Calculated properties

When hexagonal NbIrCo (P6_3/mmc, #194) (+3.6% uniaxial strain along [11-20]) is calculated with LDA (VWN), the near-Fermi-level density of states (DOS, window half-width ≈ 0.2 eV) is 0.814 states/eV per atom. We ran DFT-PBEsol on cubic SrPbAlTaO6 (F-43m, #216) and found that its enthalpy of formation is -2.76 eV atom⁻¹.